DFT results

Compound  System  Theory  Remark  Result
hydroxylated α-cristobalite SiO2(101) (single silanols, 4.9 OH/nm²)  reaction O-InMe2* + OH → O-InMe(OH)* + Me (ligand's substitution by a radical; following O-H* + InMe3 → O-InMe2* + CH4; the grafted In is bonded to one O and one OH of the surface), cell area 1.63 nm²  HSE06-D3(BJ)//r²SCAN+rVV10 with a ωB97M-V cluster correction  not checked against measurements; no saddle was found; the barrier from the intact adsorbed state is unknown  overall barrier (largest rise from any state to a later one, desorption included) 0.27 eV
amorphous InGaZnO_x (In/Ga/Zn molar ratio 1/3/6)  Zn atom (bonded to 4 O; 3.49 Å from the defect) at an O vacancy holding two H (charge +2; as one H on metal and a hydroxyl; the missing O was bonded to 1 Ga and 3 Zn; nearest metals Ga at 1.6 Å, Zn at 2.1 Å, Zn at 2.1 Å, Zn at 2.6 Å and In at 3.4 Å)  r2SCAN meta-GGA  such values missed their lab check; a learned potential made the glass  quadrupole coupling C_Q of ⁶⁷Zn 13.8 MHz; field-gradient asymmetry η 0.45